Task: estimate the RPBE//r²SCAN+rVV10 result for the reaction Y* + 3 F* + 2 CH3OH(g) → Y vacancy + YF(OCH3)2(g) + 2 HF(g) at a top Y atom (originally bonded to 3 O and 3 F) on fluorinated bixbyite Y2O3(111), with 3.1 F per nm² (1.94 nm² cell) (remark: r2SCAN+rVV10 missed its lab check on which materials etch).
Answer: overall reaction energy per atom removed 7.31 eV

Q: What does HSE06-D3(BJ)//r²SCAN+rVV10 give for the etch reaction MnCl2(s) + 2 Hacnac(g) → Mn(acnac)2(g) + 2 HCl(g) (acnac = 4-iminopent-2-en-2-olate) of MnCl₂ bulk phase (R-3m) (remark: only r2SCAN+rVV10 has a lab check's verdict; a structure isn't fully relaxed; another spin state is close in energy)?
A: The overall reaction energy per atom removed is 3.22 eV.

Task: estimate the RPBE//r²SCAN+rVV10 result for the etch reaction GaF3(s) + 2 H2(g) → GaH2F(g) + 2 HF(g) of bulk GaF3 (R-3c) (remark: only r2SCAN+rVV10 has a lab check's verdict).
Answer: overall reaction energy per atom removed 1.98 eV

Task: estimate the r²SCAN+rVV10 result for the reaction Zr* + 4 F* + 2 CH3CN(g) → ZrF4(CH3CN)2(g) at the added Zr atom (originally bonded to 6 F) on β-ZrF4(100) with one added ZrF4 unit (1.54 nm² cell) (remark: not checked against measurements).
Answer: overall reaction energy per atom removed 0.73 eV

Q: What does rev-vdW-DF2//r²SCAN+rVV10 give for the reaction In* + 3 F* + 3 H2O(g) → In vacancy + In(OH)3(g) + 3 HF(g) at a top In atom (originally bonded to 6 F) on (011̄2) facet of InF₃ (1.17 nm² slab cell) (remark: r2SCAN+rVV10 missed its lab check on which materials etch)?
A: The overall reaction energy per atom removed is 5.08 eV.

Task: estimate the HSE06-D3(BJ)//r²SCAN+rVV10 result for the etch reaction SnF4(s) + 4 HNMe2(g) → Sn(NMe2)4(g) + 4 HF(g) of SnF₄ bulk phase (I4/mmm) (remark: only r2SCAN+rVV10 has a lab check's verdict).
Answer: overall reaction energy per atom removed 3.77 eV

Task: estimate the RPBE//r²SCAN+rVV10 result for the reaction Sc* + 3 F* + 2 HI(g) → Sc vacancy + ScFI2(g) + 2 HF(g) at a top Sc atom (originally bonded to 5 F) on 5-fold site on the ScF₃(100) surface (1.62 nm² slab cell) (remark: r2SCAN+rVV10 missed its lab check on which materials etch; includes a rearrangement of the surface; the vacancy's form may be peculiar to r2SCAN+rVV10).
Answer: overall reaction energy per atom removed 5.11 eV

Task: estimate the HSE06-D3(BJ)//r²SCAN+rVV10 result for the etch reaction CdF2(s) + 2 HCOOH(g) → Cd(HCOO)2(g) + 2 HF(g) of CdF₂ bulk phase (Fm-3m) (remark: only r2SCAN+rVV10 has a lab check's verdict).
Answer: overall reaction energy per atom removed 2.14 eV

Q: What does RPBE//r²SCAN+rVV10 give for the reaction Ba* + 2 F* + 2 H(Me2amd)(g) → Ba vacancy + Ba(Me2amd)2(g) + 2 HF(g) (Me2amd = N,N'-dimethylacetamidinate) at a top Ba atom (originally bonded to 7 F) on BaF2(111) (1.48 nm² cell) (remark: r2SCAN+rVV10 missed its lab check on which materials etch)?
A: The overall reaction energy per atom removed is 5.96 eV.

Q: What does HSE06-D3(BJ)//r²SCAN+rVV10 give for the reaction Pd* + 2 Cl* + NMe3(g) → Pd vacancy + PdCl2(NMe3)(g) at a top Pd atom (originally bonded to 4 Cl) on (110) face of alpha-PdCl₂ (1.55 nm² slab cell) (remark: not checked against measurements)?
A: The overall reaction energy per atom removed is 3.77 eV.

Task: estimate the r²SCAN+rVV10 result for the reaction Ca* + 2 F* + Si(CH3)3(OCH3)(g) → Ca vacancy + CaF(OCH3)(g) + SiF(CH3)3(g) at a top Ca atom (originally bonded to 7 F) on (111) facet of CaF₂ (1.52 nm² slab cell) (remark: this method missed its lab check on which materials etch).
Answer: overall reaction energy per atom removed 6.67 eV

Task: estimate the RPBE//r²SCAN+rVV10 result for the etch reaction PbF2(s) + 2 HNMe2(g) → Pb(NMe2)2(g) + 2 HF(g) of PbF₂ bulk phase (Fm-3m) (remark: only r2SCAN+rVV10 has a lab check's verdict).
Answer: overall reaction energy per atom removed 3.38 eV